Computed values

amorphous SiO<sub>2</sub> film surface with an areal OH density of 4.1/nm², H2 adsorbed on a full inhibitor layer of CF3COOH (bound by CF3COOH + OH* → C2O2F3* + H2O; 3.4 per nm²), 1.45 nm² cell by transition-state theory on r²SCAN+rVV10 (remark: this method missed its lab check on layers' densities and losses; one patch of a glass that a learned potential made; the slab has a lower form) -> Arrhenius activation energy E<sub>a</sub>,des for desorption of the intact molecule, T = 250 °C 0.01 eV, log₁₀ of the Arrhenius prefactor for desorption of the intact molecule, in s⁻¹, at 250 °C 12.7, log10 of the molecular desorption rate constant in s⁻¹ at 150 °C 12.6, log10 of the molecular desorption rate constant in s⁻¹ at 250 °C 12.6, log10 of the molecular desorption rate constant in s⁻¹ at 350 °C 12.6, log10 of the molecular desorption rate constant in s⁻¹ at 450 °C 12.6
pristine C54-TiSi<sub>2</sub>(001), MoCl5 adsorbed on a full inhibitor layer of bis(dimethylamino)dimethylsilane (bound by SiMe2(NMe2)2 → SiC4H12N* + C2H6N*; 1.3 per nm²), 1.57 nm² cell by transition-state theory on rev-vdW-DF2//r²SCAN+rVV10 (remark: not checked against measurements; the inhibitors move aside, over an unknown barrier; the slab has a lower form; with estimated vibrations) -> Arrhenius activation energy E<sub>a</sub>,des for desorption of the intact molecule, T = 400 °C 5.36 eV, log10 of the molecular desorption rate constant in s⁻¹ at 250 °C -32.3, log10 of the molecular desorption rate constant in s⁻¹ at 400 °C -20.8, log10 of the molecular desorption rate constant in s⁻¹ at 550 °C -13.5
bare W(110) slab, WF6 adsorbed on a full inhibitor layer of aniline (bound by aniline → C6H6N* + ½ H2; 2.7 per nm²), less one molecule per cell,, 1.48 nm² cell by transition-state theory on optB88-vdW//r²SCAN+rVV10 (remark: not checked against measurements; with estimated vibrations) -> Arrhenius activation energy E<sub>a</sub>,des for desorption of the intact molecule, T = 400 °C 2.97 eV, log10 of the molecular desorption rate constant in s⁻¹ at 250 °C -11.0, log10 of the molecular desorption rate constant in s⁻¹ at 400 °C -4.6, log10 of the molecular desorption rate constant in s⁻¹ at 550 °C -0.5
bare Ru(10-10) slab, tetrakis(dimethylamido)hafnium adsorbed on a full inhibitor layer of (dimethylamino)trimethylsilane (bound by SiMe3(NMe2) → SiC5H14N* + ½ H2; 2.2 per nm²), 0.92 nm² cell by transition-state theory on rev-vdW-DF2//r²SCAN+rVV10 (remark: not checked against measurements; crowded by its periodic images; its electronic state is in doubt; r2SCAN+rVV10's magnetism here may be an artefact; the inhibitors move aside, over an unknown barrier; with estimated vibrations) -> Arrhenius activation energy E<sub>a</sub>,des for desorption of the intact molecule, T = 250 °C 0.81 eV, log10 of the molecular desorption rate constant in s⁻¹ at 150 °C 9.4, log10 of the molecular desorption rate constant in s⁻¹ at 250 °C 11.2, log10 of the molecular desorption rate constant in s⁻¹ at 350 °C 12.5
wurtzite CoO(0001) with 5.7 bridging OH per nm² (a model of cobalt's native oxide), carrying the product of O-H* + Mo(NtBu)2(NMe2)2 → O-Mo(NtBu)2(NMe2)* + HNMe2, H2 adsorbed, 1.40 nm² cell by transition-state theory on optB88-vdW//r²SCAN+rVV10 (remark: not checked against measurements; the reference surface relaxed to a lower form; this method nearly closes the oxide's gap) -> Arrhenius activation energy E<sub>a</sub>,des for desorption of the intact molecule, T = 250 °C 0.00 eV, log10 of the molecular desorption rate constant in s⁻¹ at 150 °C 12.2, log10 of the molecular desorption rate constant in s⁻¹ at 250 °C 12.3, log10 of the molecular desorption rate constant in s⁻¹ at 350 °C 12.3, log10 of the molecular desorption rate constant in s⁻¹ at 450 °C 12.2
clean CoSi<sub>2</sub>(111) terminated by a Si-Co-Si trilayer, tetrakis(dimethylamido)hafnium adsorbed on a full inhibitor layer of (dimethylamino)trimethylsilane (bound by SiMe3(NMe2) → SiC5H14N* + H*; 2.7 per nm²), 1.10 nm² cell by transition-state theory on optB88-vdW//r²SCAN+rVV10 (remark: not checked against measurements; with estimated vibrations) -> Arrhenius activation energy E<sub>a</sub>,des for desorption of the intact molecule, T = 250 °C 0.87 eV, log10 of the molecular desorption rate constant in s⁻¹ at 150 °C 8.7, log10 of the molecular desorption rate constant in s⁻¹ at 250 °C 10.7, log10 of the molecular desorption rate constant in s⁻¹ at 350 °C 12.0
clean TiN (100) facet, tris(cyclopentadienyl)lanthanum adsorbed on a full inhibitor layer of aniline (bound by aniline → C6H6N* + ½ H2; 4.5 per nm²), 1.78 nm² cell by transition-state theory on r²SCAN+rVV10 (remark: not checked against measurements; its electronic state is in doubt; with estimated vibrations) -> Arrhenius activation energy E<sub>a</sub>,des for desorption of the intact molecule, T = 250 °C 0.71 eV, log₁₀ of the Arrhenius prefactor for desorption of the intact molecule, in s⁻¹, at 250 °C 17.6, log10 of the molecular desorption rate constant in s⁻¹ at 150 °C 9.1, log10 of the molecular desorption rate constant in s⁻¹ at 250 °C 10.7, log10 of the molecular desorption rate constant in s⁻¹ at 350 °C 11.8
amorphous HfO<sub>2</sub> film surface with an areal OH density of 6.7/nm², tris(cyclopentadienyl)lanthanum adsorbed on a full inhibitor layer of aniline (bound by aniline + OH* → C6H6N* + H2O; 4.2 per nm²), less one molecule per cell,, 1.19 nm² cell by transition-state theory on ωB97M-V//r²SCAN+rVV10 (remark: not checked against measurements; one patch of a glass that a learned potential made; with estimated vibrations) -> Arrhenius activation energy E<sub>a</sub>,des for desorption of the intact molecule, T = 250 °C 1.33 eV, log10 of the molecular desorption rate constant in s⁻¹ at 150 °C 3.9, log10 of the molecular desorption rate constant in s⁻¹ at 250 °C 6.9, log10 of the molecular desorption rate constant in s⁻¹ at 350 °C 9.0
model ruthenium native oxide, disordered RuO<sub>2</sub> on Ru(0001), OH density 3.8 per nm², bis(cyclopentadienyl)cobalt adsorbed, 1.57 nm² cell by transition-state theory on optB88-vdW//r²SCAN+rVV10 (remark: not checked against measurements; crowded by its periodic images; its electronic state is in doubt; one patch of a glass that a learned potential made; the adsorbed molecule is an ion) -> Arrhenius activation energy E<sub>a</sub>,des for desorption of the intact molecule, T = 250 °C 2.20 eV, log10 of the molecular desorption rate constant in s⁻¹ at 150 °C -7.5, log10 of the molecular desorption rate constant in s⁻¹ at 250 °C -2.4, log10 of the molecular desorption rate constant in s⁻¹ at 350 °C 1.0, log10 of the molecular desorption rate constant in s⁻¹ at 450 °C 3.4
MoO<sub>2</sub>(acac)2-exposed amorphous Ta<sub>2</sub>O<sub>5</sub> (4.7 OH·nm⁻²) carrying O-MoO<sub>2</sub>(acac)* from reaction with O-H*, with Hacac released, H2 adsorbed, 1.27 nm² cell by transition-state theory on HSE06-D3(BJ)//r²SCAN+rVV10 (remark: not checked against measurements; one patch of a glass that a learned potential made; the precursor's own reaction is doubtful; the reference surface relaxed to a lower form; the slab has a lower form) -> Arrhenius activation energy E<sub>a</sub>,des for desorption of the intact molecule, T = 250 °C 0.05 eV, log10 of the molecular desorption rate constant in s⁻¹ at 150 °C 12.7, log10 of the molecular desorption rate constant in s⁻¹ at 250 °C 12.8, log10 of the molecular desorption rate constant in s⁻¹ at 350 °C 12.9, log10 of the molecular desorption rate constant in s⁻¹ at 450 °C 12.9
clean NiAl (110) facet, bis(ethylcyclopentadienyl)ruthenium adsorbed, 0.92 nm² cell by transition-state theory on optB88-vdW//r²SCAN+rVV10 (remark: not checked against measurements; crowded by its periodic images) -> Arrhenius activation energy E<sub>a</sub>,des for desorption of the intact molecule, T = 250 °C 1.01 eV, log10 of the molecular desorption rate constant in s⁻¹ at 150 °C 4.9, log10 of the molecular desorption rate constant in s⁻¹ at 250 °C 7.2, log10 of the molecular desorption rate constant in s⁻¹ at 350 °C 8.7, log10 of the molecular desorption rate constant in s⁻¹ at 450 °C 9.8
bare c-TaN(100) (distorted), HfCl4 adsorbed on a full inhibitor layer of 3-hexyne (bound by hexyne → C6H9* + ½ H2; 3.2 per nm²), less one molecule per cell,, 1.54 nm² cell by transition-state theory on optB88-vdW//r²SCAN+rVV10 (remark: not checked against measurements; it binds more strongly between the inhibitors; its electronic state is in doubt; the ideal slab's distortion is peculiar to this cell; with estimated vibrations) -> Arrhenius activation energy E<sub>a</sub>,des for desorption of the intact molecule, T = 250 °C 1.03 eV, log10 of the molecular desorption rate constant in s⁻¹ at 150 °C 5.7, log10 of the molecular desorption rate constant in s⁻¹ at 250 °C 8.0, log10 of the molecular desorption rate constant in s⁻¹ at 350 °C 9.6